amorphous SiO2 with 4.1 OH per nm², reaction O-H* + Mo(NtBu)2(NMe2)2 → O-Mo(NtBu)2(NMe2)* + HNMe2 (Mo(NtBu)2(NMe2)2 = bis(tert-butylimido)bis(dimethylamido)molybdenum) at a full inhibitor layer of butylphosphonic acid (bound by BuPO3H2 + OH* → PC4H10O3* + H2O; 3.4 per nm²), less one molecule per cell,, 1.45 nm² cell, gas at 10 Pa by transition-state theory on ωB97M-V//r²SCAN+rVV10 (remark: not checked against measurements; a lower path may exist; one patch of a glass that a learned potential made; the slab has a lower form; with estimated vibrations) -> log10 of the net rate per site in s⁻¹ at 150 °C, ignoring competing reactions -7.6, log10 of the net rate per site in s⁻¹ at 250 °C, ignoring competing reactions -6.1, log10 of the net rate per site in s⁻¹ at 350 °C, ignoring competing reactions -5.2